* O6 Ru1 Sr2 Zr1 [I4/m, no. 87]: DFT (PBE) unit-cell parameter a 5.706 Å, lattice parameter c 8.163 Å, mass density 5.792 g/cm^3, average distance from each atom to its closest neighbor 2.138 Å
* C8 Ta7 Ti1 [Pmmm, no. 47], biaxial ε<sub>∥</sub> = +0.8%, (001) plane: DFT (PBE) unit-cell parameter a 3.180 Å, cell length b 4.507 Å, lattice parameter c 12.55 Å, mass density 13.02 g/cm^3, average distance from each atom to its closest neighbor 2.229 Å, d<sub>min</sub>(C–first shell) 2.214 Å
* Ta6CN2 [P312], +1.2% uniaxial strain along [0001]: DFT-LDA unit-cell parameter a 5.255 Å, lattice parameter c 4.941 Å, mass density 15.82 g/cm^3, average distance from each atom to its closest neighbor 2.144 Å, d<sub>min</sub>(Ta–first shell) 2.143 Å, distance from Ta to its farthest first-shell neighbor 2.152 Å
* As2 Eu1 K1 Pt2 [P-3m1, no. 164]: DFT (PBEsol) unit-cell parameter a 4.196 Å, lattice parameter c 9.289 Å, mass density 8.572 g/cm^3, average distance from each atom to its closest neighbor 2.726 Å